Computed values

Within r²SCAN+rVV10, a film of SrAg₅ (0001) on PdCoO₂ (0001) is found to have an ideal work of separation of 3.66 J m⁻², a smallest cross-interface atomic separation of 2.14 Å and a Φ(film) − Φ(substrate) of -4.15 eV.
a film of Al (100) on CuBS₂ (110) was studied in r²SCAN+rVV10 (remark: this method failed a lab check: work of separation), where its ideal work of separation equals 0.766 J m⁻².
Within r²SCAN+rVV10, Fm-3m PbS(100) on Pnma MoO3(100) is found to have an ideal work of separation of 0.364 J m⁻², a smallest cross-interface atomic separation of 2.74 Å and a dipole-induced potential shift at the interface of -2.03 eV.
Within r²SCAN+rVV10, a film of hexagonal GaN (11-20) on BeTe (110) is found to have an ideal work of separation of 0.951 J m⁻², a smallest cross-interface atomic separation of 1.58 Å and a dipole-induced potential shift at the interface of 0.0364 eV.
Within r²SCAN+rVV10, Pm-3m ThRh3(100) on Pnma SrNbO3(010) is found to have an ideal work of separation of 3.54 J m⁻², a smallest cross-interface atomic separation of 2.18 Å and a Φ(film) − Φ(substrate) of 2.90 eV.
Within r²SCAN+rVV10, a film of WS₂ (0001) on SiC (110) [F-43m], fit 3 is found to have an ideal work of separation of 0.356 J m⁻², a smallest cross-interface atomic separation of 3.16 Å and a dipole-induced potential shift at the interface of -0.0672 eV.
a film of SnSe (010) [Cmcm] on SrIn₂P₂ (0001) was studied in r²SCAN+rVV10, where its ideal work of separation equals 0.858 J m⁻², its smallest cross-interface atomic separation equals 2.66 Å and its dipole-induced potential shift at the interface equals -0.556 eV.
Within r²SCAN+rVV10, a film of NiSb (10-10) on Au (111) is found to have an ideal work of separation of 1.50 J m⁻², a smallest cross-interface atomic separation of 2.66 Å and a Φ(film) − Φ(substrate) of -0.504 eV.
a film of Sn (110) on Hf₅Ge₃ (10-10) was studied in r²SCAN+rVV10, where its ideal work of separation equals 2.72 J m⁻², its smallest cross-interface atomic separation equals 2.71 Å and its Φ(film) − Φ(substrate) equals 0.791 eV.
a film of tetragonal GeO₂ (110) on AlGaAs₂ (100) [zincblende (110)] was studied in r²SCAN+rVV10, where its ideal work of separation equals 1.02 J m⁻², its smallest cross-interface atomic separation equals 1.80 Å and its dipole-induced potential shift at the interface equals 1.71 eV.
a film of MgTe (11-20) on zinc-blende BN (110) was studied in r²SCAN+rVV10, where its ideal work of separation equals 0.247 J m⁻², its smallest cross-interface atomic separation equals 2.28 Å and its dipole-induced potential shift at the interface equals 0.178 eV.
a film of WN (0001) on Ta₄AlC₃ (0001) was studied in r²SCAN+rVV10, where its ideal work of separation equals 6.11 J m⁻², its smallest cross-interface atomic separation equals 2.65 Å and its Φ(film) − Φ(substrate) equals 0.529 eV.
a film of Gd₃BiO₃ (20-1) on BaSnO₃ (100), fit 3 was studied in r²SCAN+rVV10, where its ideal work of separation equals 2.01 J m⁻², its smallest cross-interface atomic separation equals 2.21 Å and its dipole-induced potential shift at the interface equals 0.707 eV.
Within r²SCAN+rVV10, a film of PtS₂ (0001) on SrSb₂O₆ (11-20) is found to have an ideal work of separation of 0.350 J m⁻², a smallest cross-interface atomic separation of 2.84 Å and a dipole-induced potential shift at the interface of -0.192 eV.
a film of RuSi (110) on GaP (110) was studied in r²SCAN+rVV10, where its ideal work of separation equals 1.89 J m⁻², its smallest cross-interface atomic separation equals 2.29 Å and its dipole-induced potential shift at the interface equals 0.749 eV.
Within r²SCAN+rVV10, Pnma PbBr2(001) on P63/mmc YSF(0001) is found to have an ideal work of separation of 0.487 J m⁻², a smallest cross-interface atomic separation of 2.41 Å and a dipole-induced potential shift at the interface of -0.735 eV.